Calculated properties

crystal, space group, system, functional, minimum distance between the two scandium atoms [Å]
monoclinic ScTi7Ni4, #8, two solute atoms near each other, r2SCAN meta-GGA, 2.997
triclinic Zr5ScNbRh5, #1, dopants far apart, r2SCAN meta-GGA, 4.573